[vdW-DF3-opt1] Al4PAs3 (space group P3m1), Se substituting for As (site 2 of 3), 1 in 12: energy of substitution = 0.53 eV